Simulation summary

Task: estimate the HSE result for a neutral Al-on-Ru antisite defect (Al_Ru) (next to 8 Al) in Al2Ru3Ti (space group P4/mmm) (24-atom supercell, referenced to the pure elements) (remark: doubtful: it includes the strain energy of another functional's geometry).
Answer: formation energy -0.04 eV

Q: What does HSE give for BiGa4In (space group F-43m)?
A: The density of states within about 0.4 eV of the Fermi level is 0.424 states/eV per atom.

Task: estimate the HSE result for Ni7Ti (space group Fm-3m).
Answer: largest spin moment on one atom 1.283 μB

Q: What does WC give for the (1 0 1) ZnCu2CaBa2O6 surface (space group P4/mmm) (3.7 Å thick film)?
A: The density of states within about 0.2 eV of the Fermi level is 0.489 states/eV per atom.

Task: estimate the HISS result for the (1 1 0) Ni2Ru2Mo surface (space group I4mm) (3.7 Å thick film).
Answer: work function 4.70 eV

Q: What does r²SCAN give for Pb4CaTeSe4 (space group I4/m)?
A: The electron effective mass is 0.21 m_e.

Task: estimate the r²SCAN+D3(BJ)-ATM result for a neutral missing O atom (v_O) (3-fold site) in ReSc6O12 (space group R-3) (38-atom supercell, referenced to the pure elements) (remark: doubtful: it includes the strain energy of another functional's geometry).
Answer: formation energy 4.26 eV

Q: What does GGA-PBEsol give for a neutral Ta vacancy in Ca2TaPt3Si4 (space group P-4m2) (40-atom cell, from the pure elements)?
A: The formation energy is 1.52 eV.

Q: What does r²SCAN give for neutral B in an interstitial position (B_i) in Mn3V2Ta (space group P4/mmm) (24-atom supercell, referenced to the pure elements)?
A: The formation energy is 1.79 eV.

Q: What does r²SCAN+rVV10 give for Ge2MnTe4 (space group R-3m)?
A: The lattice constant a is 3.994 Å and the lattice constant c is 41.33 Å.

Q: What does r²SCAN+SOC give for a neutral missing Ti atom (v_Ti) (site 2 of 2) in MoNbTi6C4 (space group R3m) (24-atom supercell, referenced to the pure elements) (remark: doubtful: it includes the strain energy of another functional's geometry)?
A: The formation energy is 4.18 eV.

Task: estimate the GGA-PBEsol result for a Pd dopant on a B site (Pd_B) in low-pressure magnesium boron nitride (1/8 substitution).
Answer: theoretical widest gap near the Fermi level 0.986 eV and theoretical gap between filled and empty levels 0.000 eV

Q: What does r²SCAN+rVV10 give for the (11-20) CrLiSe2 surface (space group P-3m1) (10.9 Å thick film)?
A: The electron affinity is 4.98 eV.

Q: What does HSE give for ordered TiPtGe0.4Si0.6 (space group Imm2)?
A: The theoretical widest gap near the Fermi level is 1.671 eV and the theoretical gap between filled and empty levels is 1.671 eV.

Q: What does r²SCAN give for the (1 0 0) Cu2Ni3Co surface (space group Pmn2_1) (3.7 Å thick film) (remark: doubtful)?
A: The spin polarisation near the Fermi level is -56.86 %.

Task: estimate the GGA-PBEsol result for Cu substituting for Au in Pd2AuGa2 (space group P4/mbm) (1 in 6).
Answer: density of states within about 0.4 eV of the Fermi level 0.300 states/eV per atom

Q: What does PET-MAD-S 1.6 (machine-learned potential) give for Ni2CoSe4 (space group C2/m)?
A: The volume is 16.3 Å³/atom.

Q: What does WC give for a slab cut parallel to the (110) plane of TaInBaO5 (slab thickness of about 11 Å, indexed in the ordered cell, Ba atoms nearest the surface replaced with Pb)?
A: The ionization potential is 6.27 eV.

Task: estimate the HSE result for YAgS2 (space group C2/m).
Answer: theoretical widest gap near the Fermi level 3.041 eV and theoretical gap between filled and empty levels 3.041 eV

Q: What does HSEsol give for a Ni dopant on an Al site (Ni_Al) in Al2Ag5Au5 (space group C2/m) (1/6 substitution)?
A: The density of states within about 0.4 eV of the Fermi level is 0.244 states/eV per atom.

Task: estimate the HSE result for a K dopant on a Sr site (K_Sr) in SnGa4Pt3Sr2 (space group P-4m2) (1/8 substitution).
Answer: density of states within about 0.4 eV of the Fermi level 0.389 states/eV per atom

Task: estimate the r²SCAN result for a neutral Hf vacancy (8-fold site) in a sheet of Hf3Se2 (20-atom cell) (remark: doubtful).
Answer: work function 4.28 eV

Q: What does HSE give for a neutral missing Te atom (v_Te) (site 1 of 4) in Zn2Cd5Se3Te4 (space group P1) (cell size N_atoms = 28)?
A: The theoretical widest gap near the Fermi level is 1.817 eV and the theoretical gap between filled and empty levels is 1.817 eV.

Task: estimate the HSE result for a Nb dopant on a Ta site (Nb_Ta) in Al4Ir5Ta (space group P4/mmm) (1/4 substitution).
Answer: substitution energy 0.06 eV

Q: What does GGA-PBEsol give for Pt2Ni3U (space group Imm2)?
A: The mean distance from Ni to its 6 nearest neighbours is 2.587 Å.

Task: estimate the r²SCAN result for a neutral missing Sn atom (v_Sn) in SnGa2Sc5 (space group Fmmm) (32-atom supercell, referenced to the pure elements).
Answer: formation energy 3.86 eV

Task: estimate the N12 result for the (0 0 1) Mo6Ti surface (space group Fmmm) (15.4 Å thick film).
Answer: theoretical band gap 0.00 eV

Task: estimate the r²SCAN+rVV10 result for a neutral missing Ca atom (v_Ca) in Co4LaCaP4 (space group P4/mmm) (cell size N_atoms = 40).
Answer: density of states within about 0.4 eV of the Fermi level 0.545 states/eV per atom, spin polarisation near the Fermi level 16.07 %, net spin moment of the cell 11.59 μB and largest spin moment on one atom 0.757 μB

Task: estimate the DFT-LDA result for a Na dopant on a Sr site (Na_Sr) in RhIr3Sr2 (space group R-3m) (1/8 substitution).
Answer: density of states within about 0.4 eV of the Fermi level 1.049 states/eV per atom

Task: estimate the PET-MAD-S 1.6 (machine-learned potential) result for Sn2AuPdSr (space group P4/nmm).
Answer: lowest optical phonon at the zone centre (negative if imaginary) -30.78 cm⁻¹

Task: estimate the DFT-LDA result for a neutral missing Hg atom (v_Hg) in ordered Cd0.5Hg0.5S0.5Te0.5 (space group I2_12_12_1) (cell size N_atoms = 32).
Answer: theoretical gap between filled and empty levels 0.000 eV

Task: estimate the GGA-PBEsol result for a neutral Pd-on-Bi antisite defect (Pd_Bi) in Bi2Pd4Sr (space group I4/mcm) (28-atom supercell, referenced to the pure elements) (remark: doubtful).
Answer: formation energy 1.11 eV